First-principles data

| Compound | Space group | Case | Theory | Remark | Result | experiment |
|---|---|---|---|---|---|---|
| AlB2N3 | I-4m2, no. 119 | Cd(Al), 1 out of 5 | PBE+D3(BJ) | doubtful: it includes the strain energy of another functional's geometry | substitution energy 6.64 eV | - |
| AlB3N4 | P6_3mc, no. 186 | - | r²SCAN+rVV10 | - | calculated electronic band gap 5.52 eV | - |
| ordered W0.5Mo0.5N | P6_3/mmc, no. 194 | Cl(N), 1 out of 16 | DFT-PBE | - | substitution energy 4.78 eV | - |
| TaWMo2P4 | Pmm2 | B substituting for P (next to 2 Mo and 4 Ta), 12.5% B | DFT (r2SCAN) | - | cell parameter a 3.191 Å; b lattice parameter 3.226 Å; unit cell dimension c 11.19 Å; mean dopant-site bond length (CN = 6) 2.419 Å; change in average atomic volume -2.641 % | - |
| ThCr2Si2-type LaCo2P2(101) surface | - | film thickness 3.5 Å | DFT (r2SCAN) | - | calculated electronic band gap 0.00 eV | bulk LaCo2P2 (I4/mmm): band gap 0 eV (a metal, no gap) |
| ordered Sn0.875Si0.125 | P-43m, no. 215 | V(Sn)^0 (next to 1 Si and 3 Sn), cell size N_atoms = 32 | DFT-PBE | - | average outward breathing displacement of the defect's nearest neighbours -0.604 Å; greatest distance moved by any host atom 0.686 Å | - |
| InGaS3 | R32 | (10-10) surface, 5.6 Å film | DFT-PBE | - | VBM depth below vacuum 6.36 eV | - |
| MoS2 | - | atomically thin sheet | GFN1-xTB (tight binding) | - | calculated electronic band gap 1.24 eV | - |
| C15 TaV2 | Fd-3m | - | r²SCAN+SOC | - | density of states within about 0.4 eV of the Fermi energy 1.257 states/eV per atom | - |
| HfNbW2C3 | R3m, no. 160 | C(i)^0, vs. pure elements, 28 atoms/cell | r²SCAN+SOC | doubtful: it includes the strain energy of another functional's geometry | E_form -0.22 eV | - |
| Cd4HgSe2Te3 | Imm2, no. 44 | V(Se)^0 (site 2 of 2), vs. pure elements, 30 atoms/cell | LAK | doubtful: it includes the strain energy of another functional's geometry | E_form 2.64 eV | - |
| Pb3C2Ge(11-20) surface | P3m1, no. 156 | film thickness 4.0 Å | DFT-PBE | doubtful | calculated minimum direct energy gap 0.624 eV | - |
| Cu2Sb-type MnAlGe(100) surface | - | film thickness 9.6 Å | rVV10 | - | vacuum work function 4.65 eV | - |
| dhcp Al | P63/mmc | (0001) surface, 16.5 Å film | EAM (force field) | - | surface energy σ 0.61 J/m² | Al (fcc, Fm-3m): mean surface energy 1.14 J/m² |
| Cd4SSe3 | Cm | - | DFT-PBEsol | - | shortest interatomic distance d_min 2.539 Å | - |
| ScAlN2 | P3m1 | (11-20) surface, 6.7 Å film | revPBE | - | VBM depth below vacuum 4.03 eV | - |